First-principles data

With r2SCAN+rVV10, we obtain for tetragonal (P42/nmc) HfO₂ with Si on 12.5% of the cation sites, the dopants occupying adjacent cation planes in turn, normal to the c axis of the polar phase (relaxed lattice, Hf₂₈Si₄O₆₄ simulation cell) (remark: the tetragonal cell is distorted, and is tetragonal only on average) a mean Z* of Si of 3.91 e, a mean Z* of Hf of 5.19 e and a mean Z* of O of -2.51 e.
Calculations on HfO₂:Si (Pca2₁, Si on 6.25% of cation sites) ((001) film, equibiaxial strain -2%, one SQS realization, cell contents Hf₃₀Si₂O₆₄) with r2SCAN+rVV10 yield a mean Z* of Si of 4.22 e, a mean Z* of Hf of 5.19 e and a mean Z* of O of -2.56 e.
With r2SCAN+rVV10, we obtain for monoclinic (P21/c) Hf0.5Zr0.5O2 with Si on 6.25% of the cation sites (clamped to the polar phase's (001) plane at 0% biaxial strain, in its own lowest orientation, one quasi-random Hf15Zr15Si2O64 cell) (remark: the monoclinic phase is strongly distorted) a mean Z* of Si of 4.13 e, a mean Z* of Hf of 5.16 e, a mean Z* of Zr of 5.25 e and a mean Z* of O of -2.57 e.
Calculations on P42/nmc Hf₀.₅Zr₀.₅O₂ containing 6.25 cation% Si and non-compensating O vacancies on 3.12% of the O sublattice (stress-free, Hf₁₅Zr₁₅Si₂O₆₂ SQS supercell, one configuration) with r2SCAN+rVV10 (remark: the tetragonal cell is distorted, and is tetragonal only on average) yield a mean Z* of Si of 3.34 e, a mean Z* of Hf of 5.32 e, a mean Z* of Zr of 5.17 e and a mean Z* of O of -2.65 e.
With r2SCAN+rVV10, we obtain for monoclinic P21/c Hf₀.₅Zr₀.₅O₂ doped with 3.12% Si on the cation sites (stress-free, Zr₁₆Hf₁₅SiO₆₄ SQS supercell, one configuration) a mean Z* of Si of 4.32 e, a mean Z* of Hf of 5.15 e, a mean Z* of Zr of 5.25 e and a mean Z* of O of -2.59 e.
With r2SCAN+rVV10, we obtain for tetragonal (P42/nmc) HfO2 with Si on 3.12% of the cation sites and Ti on 3.12% of the cation sites (stress-free, one quasi-random Hf30SiTiO64 cell) (remark: the tetragonal cell is distorted, and is tetragonal only on average) a mean Z* of Si of 3.87 e, a mean Z* of Hf of 5.24 e, a mean Z* of Ti of 5.12 e and a mean Z* of O of -2.60 e.
Calculations on Pca21-phase ZrO₂ in which Si fills adjacent cation planes normal to b in turn, on 6.25% of the cation sites (relaxed lattice, Zr₃₀Si₂O₆₄ simulation cell) with r2SCAN+rVV10 yield a mean Z* of Si of 4.21 e, a mean Z* of Zr of 5.36 e and a mean Z* of O of -2.64 e.
With r2SCAN+rVV10, we obtain for monoclinic P21/c ZrO₂ doped with 3.12% Si on the cation sites (stress-free, Zr₃₁SiO₆₄ SQS supercell, one configuration) a mean Z* of Si of 4.33 e, a mean Z* of Zr of 5.28 e and a mean Z* of O of -2.62 e.